DFT results

crystal; space group; method; remark; energy of formation [eV per atom]
C₃Hf₅SiTa; P3m1, No. 156; HSE; doubtful: it includes the strain energy of another functional's geometry; -0.59